{"compound": "first transition state in the aqueous cleavage of the Si-H bond of Si(OSiH3)2(SiH3)-H (a cluster model of silicon's native oxide) by HF2⁻ with NH4⁺", "system": "3 further explicit waters, etchant at 1 mol/L, its parts already together, associative path; at this point: Si-F forms", "method": "B3LYP-D4/C-PCM", "Si–H(leaving group) distance [Å]": 1.476, "imaginary frequency magnitude [cm^-1]": 60, "incipient Si–F bond length [Å]": 2.118, "angle between the incoming and leaving groups at the reaction center [degrees]": 80}
{"compound": "TaB2", "space_group": "P6/mmm, #191", "system": "vacancy-assisted Hf migration, substituting for Ta, as a complex with a vacant Ta site", "method": "optB86b-vdW on r2SCAN geometries", "remark": "the same calculation in r2SCAN missed its lab check", "activation energy of diffusion at a fixed vacancy concentration [eV]": 6.36}
{"compound": "NbN", "space_group": "P-6m2, #187", "system": "Ir incorporated on the N sublattice (Ir_N)", "method": "DFT-r2SCAN", "remark": "not checked against measurements", "heat of solution of iridium (references: bulk Ir, N2) [eV]": 9.58}
{"compound": "Ru", "space_group": "P63/mmc, #194", "system": "fully relaxed (10-11)[-12-10] shear deformation", "method": "DFT-r2SCAN", "remark": "not checked against measurements; in r2SCAN an instability sets in before the peak", "engineering shear strain γ_m corresponding to the stress maximum [%]": 18.8}
{"compound": "pristine iridium (111) substrate", "system": "surface Ir atom (bonded to 9 Ir, and to N of the adsorbate; 0.1 Å above the adsorbate-free surface's top heavy atom; one of 3 alike) beside the adsorbed product of the step Ta(NMe2)5 → Ta(NMe2)4* + NMe2*, at a coverage of 0.98/nm²", "method": "RPBE ΔSCF on r2SCAN+rVV10 geometries", "remark": "its lab check passed, but had no case like this; the product may have lower forms", "E_B(Ir 4f7/2) (E_F = 0, calibrated to one experimental line) [eV]": 60.70, "binding energy offset of the iridium 4f7/2 photoemission peak from the substrate's own peak [eV]": -0.11}
{"compound": "adsorbate-free β-phase Ga2O3(010)", "system": "ordered monolayer of C6H6O (R-OH → RO* + H*, R = phenyl, H* on a surface anion), packing density 1.46 molecules/nm², 1 per supercell", "method": "rev-vdW-DF2", "remark": "this kind of calculation missed its lab check; such tilts were far too large; includes a rearrangement of the surface", "tail tilt angle θ from the surface normal [degrees]": 43}
{"compound": "4H-SiC", "system": "B-Al pair (B_C–Al_Si), most stable geometry for each charge state", "method": "DD-r2SCAN", "remark": "not checked against measurements", "(0/-1) level relative to the valence band maximum [eV]": 1.04, "shift per unit pressure of the (0/-1) defect level measured from the valence band edge, E_T − E_V [meV/GPa]": 1, "pressure derivative of the (0/-1) level depth below the conduction-band minimum [meV/GPa]": 2}
{"compound": "θ-TaN(0001), with a full layer of NH in the places of the next N", "system": "band of the antisymmetric Ta-N stretch of NH bonded to three Ta (the lower in wavenumber of 2 such; 17 modes per cell), cell covering 0.9 square nanometres", "method": "DFT-PBEsol", "remark": "an idealized termination", "average length of the bonds undergoing the stretching vibration [Å]": 2.093}
{"compound": "amorphous Ga-Zn oxide (Ga:Zn = 1:2)", "system": "O atom (bonded to 1 Ga and 3 Zn; to 3 Zn without the defect; 1.97 Å from the defect) at interstitial H (charge -1; as a hydroxyl; nearest metals Zn at 2.4 Å, Zn at 2.5 Å, Zn at 2.6 Å, Zn at 2.6 Å and Ga at 3.2 Å)", "method": "LAK on r2SCAN geometries", "remark": "such values missed their lab check; a learned potential made the glass; metals trap two of the electrons, and in HSE06 such forms are almost never as stable as charge +1; includes a lasting rearrangement of the glass", "nuclear quadrupole coupling constant C_Q of ¹⁷O [MHz]": -1.48}
{"compound": "wurtzite AlN", "space_group": "P63mc, #186", "system": "Se incorporated on the N sublattice (Se_N), net charge +1 e", "method": "PBEsol (partly with r2SCAN force constants) + T-matrix", "remark": "not checked against measurements; the defect's scattering is probably a little low; a charged defect's resonance can depend on the cell's size", "lowest-lying phonon scattering resonance frequency, phase-shift derived, sharp or broad [THz]": 3.6}
{"compound": "amorphous gallium zinc oxide with an atomic Ga:Zn ratio of 1:1", "system": "O atom (bonded to 2 Ga and 1 Zn; 3.03 Å from the defect) at interstitial H (charge -1; as H on metal; nearest metals Ga at 1.6 Å, Zn at 2.1 Å, Ga at 2.9 Å, Zn at 3.0 Å and Zn at 3.3 Å)", "method": "DFT-r2SCAN", "remark": "not checked against measurements; a learned potential made the glass; usually not the lowest form at this charge; without the cell's charged background, about 0.2 eV higher per unit of positive charge; with the core hole its sign may differ", "ΔE_B(O 1s, initial state) with respect to the pristine-film O average [eV]": -0.50, "ΔE_B(O 1s, initial state) with respect to the same site in the defect-free cell [eV]": -0.07}
{"compound": "the aqueous equilibrium [Cd(SO4)(H2O)5] + SO4²⁻ ⇌ [Cd(SO4)2(H2O)4]²⁻ + H2O", "system": "ligand, in any protonation state: sulfate", "method": "ωB97M-V/SMD//B3LYP-D4 with 12 explicit outer waters", "remark": "this method missed its lab check; the method's mean absolute error on like measurements is 2.5 log units", "log10 of the stability constant at 25 °C": -1.6, "standard Gibbs free energy change for the reaction at 25 °C [kJ mol⁻¹]": 8.9}
{"compound": "(111)-oriented bixbyite In2O3 with a bare surface", "system": "Cl atom (in Cl3Hf; bonded to Hf, and to In of the surface; one of 2 alike) of reacted HfCl4 (split into Cl3Hf (on In and O) and Cl (on In)), at a coverage of 0.56/nm²", "method": "HSE06 ΔSCF on r2SCAN+rVV10 geometries", "remark": "not checked against measurements; other products may be lower", "ΔBE(Cl 2p3/2) vs. Cl bonded to Hf in HfCl4(g) [eV]": -2.34}
{"compound": "c-BN", "system": "O-Mg pair (O_N–Mg_B), net charge 0 e", "method": "DFT-r2SCAN", "remark": "such values missed their lab check", "N 1s core-electron binding energy shift ΔCEBE referenced to defect-free bulk (initial-state model, mean of 3 atoms at a distance of 2.3 Å from the defect centre) [eV]": -1.64, "N 1s core-electron binding energy shift ΔCEBE referenced to defect-free bulk (initial-state model, mean of 5 atoms at a distance of 2.6 Å from the defect centre) [eV]": 0.30, "N 1s core-electron binding energy shift ΔCEBE referenced to defect-free bulk (initial-state model, mean of 3 atoms at a distance of 3.1 Å from the defect centre) [eV]": 0.26}
{"compound": "Si-site V near the boundary between SiO2 and polar-face 4H-SiC", "system": "SiC side of interface 2 between C-face 4H-SiC(000-1) and SiO2, depth 1.3 Å, site with bonds to 4 C", "method": "DFT-HSE06", "remark": "one site in one model; one charge is only metastable; includes a wider rearrangement of the stack; not converged with the cell's size; includes rebonding", "1D configuration coordinate offset ΔQ, charge states -1/-3 [amu^½ Å]": 11.9}
{"compound": "amorphous indium gallium oxide with an atomic In:Ga ratio of 1:2", "system": "O atom (bonded to 2 In and 2 Ga; 3.02 Å from the defect) at an O vacancy (charge +2; the missing O was bonded to 1 In and 2 Ga; nearest metals Ga at 1.8 Å, In at 2.1 Å, Ga at 2.6 Å, Ga at 3.2 Å and In at 3.3 Å)", "method": "LAK on r2SCAN geometries", "remark": "such values missed their lab check; a learned potential made the glass; includes a lasting rearrangement of the glass; the sign means little, as η is near 1", "nuclear quadrupole coupling constant C_Q of ¹⁷O [MHz]": -1.52}
{"compound": "H_i in the interface region of Al2O3 on In-terminated InP(001)", "system": "0.3 Å into the InP from interface 2, the lower cation-terminated (001) face of InP against Al2O3, bonded to 1 O at charge +1, bonded to 1 O at charge -1", "method": "DFT-r2SCAN", "remark": "one site in one model; one charge is only metastable; includes a wider rearrangement of the stack; the H stays a proton, with its electrons on the stack's own atoms; not converged with the cell's size; the same calculation in HSE06 missed its lab check", "thermodynamic charge-state transition energy (0/-1) from the valence band top of InP [eV]": 1.50}
{"compound": "amorphous phase of In-Ga-Zn-O with 3:2:1 cation stoichiometry", "system": "Ga atom (bonded to 5 O; 3.20 Å from the defect) at an O vacancy holding one H (charge +1; as H on metal; the missing O was bonded to 1 In, 1 Ga and 2 Zn; nearest metals Ga at 1.9 Å, Zn at 2.3 Å, In at 2.5 Å, Zn at 2.6 Å and Ga at 3.2 Å)", "method": "DFT-r2SCAN", "remark": "such values missed their lab check; a learned potential made the glass; includes a lasting rearrangement of the glass", "⁷¹Ga quadrupolar coupling constant C_Q [MHz]": 17.2, "quadrupolar asymmetry": 0.64}
{"compound": "dried a-SiO2 with strained, exposed Si atoms and 1.4 free OH groups per nm²", "system": "intact adsorbed HfCp2Me2, at a coverage of 0.69/nm²", "method": "r2SCAN on r2SCAN+rVV10 geometries", "remark": "one small patch, and a learned potential made the glass; the surface is metastable, as it has a lower form; partly dissociated, with a bond stretched by over 18%; at best metastable, as a reacted form is lower", "vacuum-level shift upon adsorption (vs. the adsorbate-free surface) [eV]": -1.76}
{"compound": "aqueous TaO(OH)2-OTaO(OH)2 + HF2⁻ reaction (Ta–O cleavage, Ta2O5 cluster model)", "system": "3 additional explicit waters, etchant concentration 1 mol/L, via initial coordination of the entering group to the metal", "method": "r2SCAN-D4/SMD//B3LYP-D4", "remark": "this method missed its lab check; includes the metal's uptake of water; the metal may hold too few waters; forms with a further bridge, which can be much lower, were left out", "ΔG of the reactant complex vs. separated reactants (25 °C) [kJ mol⁻¹]": -78.2, "G_rel of the Ta–F bond-forming, H-transfer transition state TS1 (25 °C, zero at separated reactants) [kJ mol⁻¹]": -54.5, "G_rel of the 2nd TS (H transfer, 25 °C, reference: reactants at infinite separation) [kJ mol⁻¹]": -105.0, "ΔG of the second intermediate vs. separated reactants (bond intact, new ligand other than H2O on the metal, 25 °C) [kJ mol⁻¹]": -121.2, "G(TS3, Ta-F forming) − G(separated reactants) at 25 °C [kJ mol⁻¹]": -98.7}
{"compound": "amorphous indium zinc oxide with an atomic In:Zn ratio of 1:2", "system": "O atom (neighbours Zn at 1.95 Å (which has 4 O), Zn at 2.04 Å (4 O), In at 2.13 Å (5 O), In at 2.39 Å (3 O); 3.52 Å from the defect) at an O vacancy holding one H (charge -1; as H on metal; the missing O was bonded to 2 In and 2 Zn; nearest metals Zn at 1.9 Å, In at 2.1 Å, Zn at 2.4 Å, In at 2.5 Å and Zn at 2.9 Å)", "method": "LAK ΔSCF on r2SCAN geometries", "remark": "not checked against measurements; a learned potential made the glass; it may ionize in a larger cell; metals trap two of the electrons, and in HSE06 such forms are almost never as stable as charge +1; includes a lasting rearrangement of the glass; without the cell's charged background, about 0.2 eV higher per unit of positive charge", "O 1s BE shift vs. mean O BE of the defect-free film [eV]": -0.21}
{"compound": "free-standing 4-cation-layer film of hexagonal P-3m1 La2O3 with (10-10) faces", "system": "planes indexed in a 3.9 × 3.9 × 6.1 Å lattice, (2×1) surface mesh, loading of 5 H2O/48 Å² on each face", "method": "r2SCAN+rVV10", "remark": "not checked against measurements", "Δd_1,2/d_bulk (cation layers counted from the surface, average of both surfaces) [%]": 2.6, "Δd_2,3/d_bulk (cation layers counted from the surface, average of both surfaces) [%]": 0.3}
{"compound": "gaseous Hf(OH)", "system": "name: hydroxohafnium", "method": "binary-encounter-Bethe (BEB) theory on G0W0 levels//ωB97X-D3(BJ)", "remark": "not checked against measurements", "maximum total electron ionization cross section σ_max [Å²]": 8.99, "electron energy at the ionization cross section maximum [eV]": 53}
{"compound": "amorphous InGaZnO4 with 6.9 OH/nm²", "system": "band of the torsion of OH bonded to Ga (one mode per cell) at the reacting site before the step O-H* + WF6 → O-WF5* + HF, cell covering 1.2 square nanometres", "method": "DFT-PBEsol", "remark": "not checked against measurements; one small patch, and a learned potential made the glass; rough, from few k-points", "IR band intensity per simulation cell (sum over both field directions parallel to the surface) [km/mol]": 130}
{"compound": "isolated cesium adatom on an unsupported 2H-WSe2 monolayer", "method": "DFT-HSE06", "remark": "a carrier spreads over the cell; such sites, shapes and spins missed their lab check", "net magnetic moment from spin at q = 0 [μ_B]": 1, "distance from Cs to the nearest Se atom, charge state q = 0 [Å]": 3.54, "Cs atom height h relative to the outer atomic plane of the sheet at charge 0 [Å]": 2.96, "atomic charge of Cs by Bader partitioning, total charge 0 [e]": 0.90}
{"compound": "amorphous In-Zn oxide (In:Zn = 2:1)", "system": "In atom (bonded to 6 O; 3.89 Å from the defect) at an O vacancy holding one H (charge +1; as H on metal; the missing O was bonded to 2 In and 2 Zn; nearest metals Zn at 2.2 Å, Zn at 2.3 Å, In at 2.3 Å, In at 2.6 Å and In at 3.0 Å)", "method": "HSE06 on r2SCAN geometries", "remark": "such values missed their lab check, which had only other elements; a learned potential made the glass", "¹¹⁵In nuclear quadrupole coupling constant (C_Q) [MHz]": 172}
{"compound": "wurtzite ZnO", "system": "Li-Li pair (Li_Zn–Li_Zn), most stable geometry for each charge state", "method": "DFT-HSE06", "remark": "not checked against measurements", "V_rel (q = 0) [Å^3]": 2.5, "dE_f/dε for biaxial strain in the (001) plane, tension positive, q = 0 [meV/%]": -16, "lowest slope of formation energy vs. tensile strain among defect orientations, uniaxial stress along [100], charge 0 [meV/%]": -32, "strain sensitivity of the defect formation energy under [100] uniaxial tensile stress, signed maximum over orientations (q = 0) [meV/%]": 39}
{"compound": "rock-salt MgO", "system": "Li-Li pair (Li_Mg–Li_Mg), charge 0, spin 1, about D2h symmetry, nucleus: O with 4 Mg at 2.09 to 2.12 Å and 2 Li at 2.38 to 2.39 Å, with the most spin, mean of 2 alike", "method": "DFT-HSE06", "remark": "HSE06, which gave the structure, may spread the hole too far", "PAW-sphere p spin population of the atom [electrons]": 0.591}
{"compound": "encounter complex of CuI and H2O en route to the oxidative-addition product CuH(OH)I in the gas phase", "system": "spin singlet", "method": "r2SCAN-D4//ωB97X-D3(BJ)", "remark": "not checked against measurements", "298 K enthalpy referenced to the isolated reactants [kJ mol⁻¹]": -111.6}
{"compound": "transition state of the gas-phase protolysis Ru(C2H5)Cp(CO)2 + HBr → RuCpBr(CO)2 + C2H6", "system": "singlet channel, step 2 out of 2", "method": "ωB97X-D3(BJ)", "length of the Ru–C bond that is cleaved in the reaction [Å]": 2.78, "Mayer bond order (MBO) of the Ru–C bond cleaved during the reaction": 0.20, "length of the H–Br bond that is cleaved in the reaction [Å]": 2.66, "Mayer bond order (MBO) of the H–Br bond cleaved during the reaction": 0.04, "distance between the Ru and Br atoms that become bonded in the reaction [Å]": 3.30, "Mayer bond order (MBO) of the Ru–Br bond created during the reaction": 0.23}
{"compound": "bare (100)-oriented TiN surface", "system": "one impact of a neutral 50 eV Ar atom, incident along the normal, aimed at a point 0.1 Å from the highest Ti atom, on a line that passes 0.10 Å from Ti 0.2 Å below the top and 0.10 Å from N 2.2 Å below the top, slab at 0 K, at the moment of the greatest force on the projectile", "method": "r2SCAN+rVV10 on r2SCAN geometries", "remark": "not checked against measurements; one trajectory, not a mean", "relative potential energy (reference: substrate at rest, projectile far from the surface) [eV]": 30.18}
{"compound": "Si2N2O on (001) silicon", "system": "Si dangling bond (backed by three Si, a centre of the Pb family) with added Cl near the interface, d_int = 0.9 Å (in Si, from interface #1)", "method": "HISS", "remark": "one site in one model; the site was built around H, so may be tight; a lower structure may be missing; not checked against measurements", "E_bind of Cl (isolated-atom reference, positive = stable against loss of the atom), same charge 0 with and without the atom [eV]": 2.74, "Cl detachment energy to a free atom (electron chemical potential at the Si valence band top, positive if bound) [eV]": 2.55, "binding energy E_b with respect to a free Cl atom (E_F at Si mid-gap, E_b > 0 if bound) [eV]": 2.74, "binding energy relative to an isolated Cl atom with the Fermi level at the Si conduction band minimum (positive = bound) [eV]": 2.73}